Simulation summary

Within rVV10, AlPSiS [P3m1] is found to have a lowest optical phonon at the zone centre (negative if imaginary) of 96.83 cm⁻¹.